First-principles data

| formula | case | functional | remark | result |
|---|---|---|---|---|
| TiN(111) capped by 1 ML O in the next-layer N positions, with one in three O bearing H | reaction O-H* + Ru(PhEt)(Et-chd) → O-Ru(PhEt)(Et-chd·H)* (Ru(PhEt)(Et-chd) = (1-ethyl-1,4-cyclohexadiene)(ethylbenzene)ruthenium), 0.93 nm² cell | r2SCAN+rVV10 | this method missed its lab check on barriers; a higher saddle may lie on the way; crowded by its periodic images | activation barrier (from the adsorbed state) 1.73 eV |
| bare cubic TaN(100), distorted | reaction aniline → NHPh* + H* (by N-H scission, with the H going to the surface's N), 1.54 nm² cell | optB88-vdW//r2SCAN+rVV10 | r2SCAN+rVV10 missed its lab check on barriers; a structure isn't fully relaxed; its electronic state is in doubt; the ideal slab's distortion is peculiar to this cell | activation barrier (from the adsorbed state) 1.26 eV; transition-state energy (relative to the separated reactants) -0.88 eV |